First-principles data

According to r²SCAN, PbGeC2 (No. 115) (+1% uniaxial deformation along [110]) has an energy relative to the unstrained cell of 0.789 meV/atom and a uniaxial stress, positive in tension of 1.746 GPa. At the PBEsol level, MoW2O9 (No. 65) (+2.4% biaxial strain parallel to (001)) (remark: doubtful: the gap is so narrow that the bands may be inverted) shows a mean electron effective mass of 0.23 electron masses. At the LDA level, InBAsSb (No. 6) shows a density of states within about 0.2 eV of the Fermi level of 0.108 states/eV per atom. According to LDA, Pb2ZrTiO6 (Amm2) (-1% uniaxial strain along [100]) has a lattice constant a of 3.946 Å, a lattice constant b of 7.954 Å, a lattice constant c of 8.301 Å, a density of 8.279 g/cm³, a mean distance to the nearest neighbour of 2.026 Å and a shortest distance from Zr to its first shell of neighbours of 1.967 Å. According to r²SCAN, Li2PNO2 (No. 36) (+2% biaxial strain parallel to (010)) has a mean electron effective mass of 0.57 electron masses. According to MACE-MPA-0 (machine-learned potential), PtNiPdFe (No. 123) (+1.2% biaxial strain parallel to (001)) has a volume of 14 Å³ per atom. At the PBEsol level, GaRbH4 (No. 119) (+1.5% shear deformation between [001] and [110]) shows a mean electron effective mass of 0.38 electron masses. According to HSE06, AsPN2I4 (No. 8) has a calculated band gap of 2.0 eV. At the PBEsol level, Ni5Pd4Fe2Mn (No. 99) (-3.6% biaxial strain parallel to (110)) shows a net magnetic moment of 1.2 μB per atom. According to PBE, AlCuIr (No. 156) has a density of states within about 0.2 eV of the Fermi level of 0.435 states/eV per atom and a mean Fermi velocity of 5.655 10⁵ m/s. At the LDA level, cesium azide (CsN3) (No. 123) (remark: doubtful: it includes the strain energy of another functional's geometry) shows a formation energy of -0.4 eV per atom. Measurements on CsN3 (I4/mcm) find a formation enthalpy of -0.0257 eV/atom. At the PBE0 level, SnSi2Ge3 (No. 119) (under biaxial strain of +3% in the (001) plane, other dimensions fixed) shows a calculated smallest direct gap of 0.897 eV.